Calculated properties

With DFT (r2SCAN), we obtain for LiRhAl2 [Fm-3m, no. 225] a 4d orbital population per Rh atom (occupied states) of 8.6, a mean energy of the filled rhodium 4d states measured from the Fermi level of -2.99 eV, a 3p orbital population per Al atom (occupied states) of 2.2 and a mean energy of the filled aluminum 3p states measured from the Fermi level of -3.55 eV. Calculations on ZrNi2P2 [I4/mmm, no. 139] with DFT (r2SCAN) yield a volume-normalized absorption cross section of a small nanosphere in water (400–700 nm) of 15 μm²/μm³ and a volume-normalized absorption cross section of a small nanosphere in water (700–1350 nm) of 5.4 μm²/μm³. With DFT (r2SCAN), we obtain for VPdPt2 [I4/mmm, no. 139] an unscreened plasma energy of the conduction electrons of 4.64 eV, a lowest unscreened intraband plasma energy over electric-field directions of 3.45 eV, a lowest plasmon energy of 22.22 eV, a −Re(ε)/Im(ε) at a wavelength of 633 nm of 0.04, a solar absorptivity of the opaque material of 33 % and a visible light transmittance of a 10 nm film of 11 %. Calculations on HfRhAl5 [P4/mmm, no. 123] with DFT (r2SCAN) yield a N(EF) including spin-orbit coupling of 0.29 per eV per atom and a binding energy per atom relative to free atoms (SOC included) of 4.80 eV/atom. With DFT (r2SCAN), we obtain for TlBeCrS3 [Cmcm, no. 63] a ΔE to next VB (same spin) of 0.31 eV. With DFT (r2SCAN), we obtain for MgInGa [F-43m, no. 216] a real part of the dielectric constant at a wavelength of 633 nm of 19 and an imaginary dielectric function ε2(633 nm) of 31. With DFT (r2SCAN), we obtain for LiMgPS4 [I-4] a volume of 22.8 A^3/atom. With r²SCAN+rVV10, we obtain for BaP3 [P21/c, no. 14] an electron effective mass for density of states calculations of 2.8 m0, an effective density of states in the conduction band at room temperature of 1.2e+20 per cm³, a spacing of the two lowest CBs of 0.00 eV, a valence-band hole effective mass of 1.2 m0, a hole DOS mass mdh of 2.2 m0 and a valence-band effective DOS at room temperature of 8.2e+19 per cm³. With DFT (r2SCAN), we obtain for Sr2Pt3CuAl4 [P-4m2] a nearest-neighbour bond length d(Cu–Al) of 2.50 Å, a nearest-neighbour bond length d(Pt–Al) of 2.50 Å and a nearest-neighbour bond length d(Sr–Pt) of 3.31 Å. With DFT (r2SCAN), we obtain for Y4RuZn3 [P4/mmm] a real part of the dielectric constant at a wavelength of 633 nm of -0.27 and an imaginary dielectric function ε2(633 nm) of 17. With DFT (r2SCAN), we obtain for MgAg2In [P63/mmc, no. 194] an interband ε2 averaged over 800–2500 nm of 13. Calculations on V5Ru4Pt [P4/mmm, no. 123] with DFT (r2SCAN) yield a volume of 13.8 A^3/atom. With r²SCAN+rVV10, we obtain for C11H16N3O8P [P-1, no. 2] a 2p orbital population per O atom (occupied states) of 4.5, a band center ε_2p − E_VBM of occupied O states of -3.39 eV, a 2p orbital population per N atom (occupied states) of 1.9 and a band center ε_2p − E_VBM of occupied N states of -7.80 eV. With DFT (r2SCAN), we obtain for La5In2Ge2 [Cmce] a volume of 31.1 A^3/atom. With DFT (r2SCAN), we obtain for Y2PtGe6 [Amm2] a volume-normalized absorption cross section of a small nanosphere in water (400–700 nm) of 14 μm²/μm³ and a volume-normalized absorption cross section of a small nanosphere in water (700–1350 nm) of 4.0 μm²/μm³. With DFT (r2SCAN), we obtain for Ca2InRuO6 [P21/c, no. 14] an electron band mass of 1.90 m0. With DFT (r2SCAN), we obtain for Cs2RbPaO4 [P2/m, no. 10] a mean Cs Bader volume of 33.6 Å³, a mean Rb Bader volume of 25.0 Å³, a mean Pa Bader volume of 16.9 Å³ and a mean O Bader volume of 16.6 Å³. With DFT (r2SCAN), we obtain for Ca2Rh5Si4 [Fmmm] a 4d orbital population per Rh atom (occupied states) of 8.5, a mean energy of the filled rhodium 4d states measured from the Fermi level of -3.22 eV, a 3p orbital population per Si atom (occupied states) of 2.8 and a mean energy of the filled silicon 3p states measured from the Fermi level of -4.07 eV. Calculations on Cu4CoGe2S7 [C2] with r²SCAN shifted to the HSE06 gap yield a refractive index in the long-wavelength limit of 2.97, an ε_inf of 8.81, a 589 nm refractive index of 4.23, a long-wavelength birefringence of 0.086, a birefringence at a wavelength of 589 nm of 0.319 and an E_onset (direct absorption, α = 1/μm) of 1.76 eV. With DFT (r2SCAN), we obtain for InGa2Sn2 [P4/mbm, no. 127] a mean In Bader volume of 27.3 Å³, a mean Ga Bader volume of 20.4 Å³ and a mean Sn Bader volume of 26.0 Å³. With r²SCAN+rVV10 shifted to the HSE06 gap, we obtain for CsGaSbH [P3m1, no. 156] a n⊥c (λ = 589 nm) of 3.19 and an index of refraction along c at a wavelength of 589 nm of 2.56. With r²SCAN+rVV10, we obtain for RbSm2Ag3Se5 [Cmcm, no. 63] a mean Rb Bader volume of 27.8 Å³, a mean Ag Bader volume of 21.5 Å³, a mean Sm Bader volume of 18.2 Å³ and a mean Se Bader volume of 31.4 Å³. Calculations on HfTi4N6 [Cmcm, no. 63] with DFT (r2SCAN) yield an interband ε2 averaged over 800–2500 nm of 15. Calculations on BaF4 [P21/m, no. 11] with DFT (r2SCAN) yield an energy separation ΔE to the next valence band of 0.00 eV. With DFT (r2SCAN), we obtain for Ti2Co2IrPtZn2 [P-4m2] an elastic constant C11 of 315 GPa, an elastic constant C12 of 89.9 GPa, an elastic constant C13 of 169 GPa, an elastic constant C33 of 235 GPa, an elastic constant C44 of 117 GPa and an elastic constant C66 of 36.2 GPa. With DFT (r2SCAN), we obtain for RbVO2(SO4) [P212121] a magnitude of e²qQ/h at the V site of 4.89 MHz, a highest V NQR frequency of 1.01 MHz, a Vzz(S) of -3.63 ×10²¹ V/m², an EFG asymmetry parameter η at the S site of 0.95, a magnitude of e²qQ/h at the S site of 6.09 MHz and a highest S NQR frequency of 3.47 MHz. With DFT (r2SCAN), we obtain for Ba2Pt6ZnP [R-3m, no. 166] a Ba 5d projected DOS at the Fermi level (states/eV per Ba atom) of 0.25, a Pt 5d projected DOS at the Fermi level (states/eV per Pt atom) of 0.53, a Zn 3d projected DOS at the Fermi level (states/eV per Zn atom) of 0.028 and a P 3p projected DOS at the Fermi level (states/eV per P atom) of 0.53. With DFT (r2SCAN), we obtain for CrMn4Co10Ga5 [R-3m, no. 166] a nearest-neighbour bond length d(Mn–Co) of 2.41 Å, a nearest-neighbour bond length d(Co–Ga) of 2.44 Å and a nearest-neighbour bond length d(Cr–Co) of 2.44 Å. With DFT (r2SCAN), we obtain for MgZn(SO4)2 [P21/c, no. 14] an elastic constant C44 of 48.9 GPa, an elastic constant C55 of 36.1 GPa, an elastic constant C66 of 50.9 GPa, an elastic constant C15 of -12.3 GPa, an elastic constant C25 of -1.8 GPa and an elastic constant C35 of -11.4 GPa. Calculations on KCaPO4 [Pnma, no. 62] with DFT (r2SCAN) yield a hole effective mass along b of 2.0 m0, a c-axis hole effective mass of 4.4 m0 and a hole eff. mass (a direction) of 7.2 m0. With DFT (r2SCAN), we obtain for IrAu2Sn4 [C2/m, no. 12] a reflectivity for light of wavelength 450 nm of 60 %, a reflectivity for light of wavelength 550 nm of 59 %, a reflectivity for light of wavelength 633 nm of 60 % and a reflectivity for light of wavelength 650 nm of 61 %. With DFT (r2SCAN), we obtain for Tb2Au2Sn [P4/mbm, no. 127] an elastic constant C11 of 132 GPa, an elastic constant C12 of 77.2 GPa, an elastic constant C13 of 70.3 GPa, an elastic constant C33 of 128 GPa, an elastic constant C44 of 45.7 GPa and an elastic constant C66 of 42.7 GPa.